compound; space group; case; functional; result; experimental value
InMgPt4La4; P4/m; -; GGA-PBEsol; theoretical band gap 0.00 eV; -
Zn4ScLa; F-43m; neutral scandium antisite on the lanthanum site (Sc_La), 24-atom cell; r²SCAN; density of states within about 0.4 eV of the Fermi level 0.678 states/eV per atom; -
Mg5Al9; R-3m; -; BLYP; density of states within about 0.4 eV of the Fermi level 0.417 states/eV per atom; -
BaPdSn; P213; neutral H interstitial, 24-atom cell, from the pure elements; r²SCAN; defect formation energy -0.10 eV; -
LaIrIn2; Cmcm; (001) surface, 8.1 Å film; r²SCAN-L; work function 3.76 eV; -
Hf5Te4 (101) surface; I4/m; 10.5 Å film; GGA-PBEsol; density of states within about 0.2 eV of the Fermi level 0.696 states/eV per atom; -
IrRuYSi2; I-4m2; palladium on the ruthenium site (Pd_Ru), 11.1% Pd; TM; density of states within about 0.4 eV of the Fermi level 0.356 states/eV per atom; -
zinc-blende indium phosphide; F-43m; -; HSE; "theoretical widest gap near the Fermi level 1.380 eV; theoretical gap between filled and empty levels 1.380 eV"; band gap = 1.41 eV